With BEEF-vdW on rev-vdW-DF2 geometries, we obtain for an ordered monolayer of the alkyne C6H10 (R-C≡CH → RCC* + ½ H2, R = butyl) on (111) face of bare silver (areal density 5.56 nm⁻², 2-molecule supercell) (remark: not checked against measurements) a reaction energy per molecule (from the uncoated surface and the gas, negative if favourable) of 0.06 eV and a work function of the uncoated surface of 4.65 eV.
Calculations on gaseous SnF(OH)3 (name: fluorotrihydroxotin) with G0W0@ωB97X-D3(BJ)//ωB97X-D3(BJ) (remark: not checked against measurements) yield a binding energy of occupied level 8 (counted from the highest, with levels of like energy grouped) of 19.1 eV, a binding energy of occupied level 9 (counted from the highest, with levels of like energy grouped) of 31.3 eV and a binding energy of occupied level 10 (counted from the highest, with levels of like energy grouped) of 35.8 eV.
Calculations on the gas-phase conversion of PtCl2(CO)2 to Pt(CH3S)Cl(CO)2 via protonolysis by CH3SH with release of HCl with ωB97X-D3(BJ) yield a Pt-S distance (new bond in the first product) of 2.30 Å, a Pt-S Mayer bond order (new bond in the first product) of 0.94, a Hirshfeld charge on the Pt in the first product of 0.28 e, a H-Cl distance (new bond in the second product) of 1.28 Å and a H-Cl Mayer bond order (new bond in the second product) of 0.99.
With HSE06 hybrid DFT, we obtain for a lutetium–carbon defect pair (Lu_Hf–C_O) in monoclinic HfO2 (P21/c, no. 14) (charge 0, spin 1/2, on the O site with 3 Hf at a mean 2.08 Å, about C1 symmetry, nucleus: O with 3 Hf at 2.04 to 2.13 Å, 2.72 Å from the atom with the most spin) an isotropic ¹⁷O hyperfine coupling a of -9.21 MHz, an axial ¹⁷O hyperfine coupling b (A∥ = a + 2b) of -4.22 MHz, a net spin on the atom (in its Voronoi cell) of 0.032 electrons, a net s spin on the atom (in its PAW sphere) of 0.001 electrons and a net p spin on the atom (in its PAW sphere) of 0.019 electrons.
Calculations on a C atom (bonded to H, N and C; C-N 1.35 Å, C-C 1.37 Å) of intact adsorbed pyridine on AlN(0001) with 3/4 ML of F (1 ML = one per top-layer Al atom) (1.00 nm⁻² coverage) with PBEsol ΔSCF on r2SCAN+rVV10 geometries (remark: not checked against measurements; the slab has an unscreened polarization field; a bond of the surface opens) yield a core-level C 1s binding-energy shift (relative to C bonded to H, N and C in gaseous pyridine) of 0.47 eV.
Calculations on SiH2I2* → SiHI2* + H* on I-precovered, Si-terminated CoSi2(111) (6.3 I/nm²) (periodic surface cell of 1.12 square nanometres) with r2SCAN+rVV10//rev-vdW-DF2 (remark: not checked against measurements; the layer rearranges into a lower form than its reference; the layer has a lower arrangement that the search missed) yield a reaction energy (each species adsorbed separately) of -0.13 eV.
With r2SCAN+rVV10 on rev-vdW-DF2 geometries, we obtain for an ordered monolayer of the thiol C12H26S (R-SH → RS* + ½ H2, R = dodecyl) on bare WC(0001), ending in W (4.55 molecules per nm², 1 per cell) (remark: not checked against measurements) a reaction energy per molecule (from the uncoated surface and the gas, negative if favourable) of -3.59 eV and a work function of the uncoated surface of 5.15 eV.
With r2SCAN meta-GGA, we obtain for the H-doped Σ5 (001) twist grain boundary of fcc Ir (segregant areal density 1.35 nm^-2) (remark: this method missed its lab check) a segregation energy from its most stable site in bulk Ir (negative if bound) (most stable site) of -0.73 eV.
Calculations on dissociation of adsorbed AlFI into AlF* and I* on Al-terminated NiAl(100) with rev-vdW-DF2 (remark: this method puts whole depositions too far uphill) yield a reaction energy (each species adsorbed separately) of -0.63 eV.
Calculations on an additional Ar atom in a-MoN (in one cell, at the highest saddle of the easiest endless path, with nearby atoms Mo 2.30, N 2.39, N 2.42, Mo 2.50, N 2.51 Å away, without zero-point energy) with r2SCAN meta-GGA (remark: not checked against measurements; a saddle's energy may be too low, if the glass itself settled; for H in metallic glasses such barriers are mostly above the measured ones; a learned potential made the glass) yield an activation energy of permeation (per atom, from Ar gas) of 7.82 eV.
With HSE06 on r2SCAN geometries, we obtain for InAs (F-43m, no. 216) (uniaxial deformation normal to the (111) planes, Poisson effect suppressed) (remark: on a coarse k-mesh that may miss the band edges) a band gap (at r2SCAN's highest stress) of 0.00 eV.
With r2SCAN meta-GGA, we obtain for an O atom (bonded to 1 In and 2 Ga; 2.09 Å from the defect) at an O vacancy holding two H (charge +2; as one H on metal and a hydroxyl; the missing O was bonded to 2 In and 1 Ga; nearest metals Ga at 1.9 Å, In at 2.7 Å, Ga at 3.0 Å, Ga at 3.2 Å and In at 3.4 Å) in amorphous indium-gallium oxide (1:2 In:Ga) (remark: such values missed their lab check; a learned potential made the glass) a quadrupole coupling C_Q of ¹⁷O of 5.27 MHz and a field-gradient asymmetry η of 0.20.